{"formula": "LaBaTe2", "sg": "P4/mmm", "xc": "HSE06", "density of states within about 0.4 eV of the Fermi energy [states/eV per atom]": 0.379}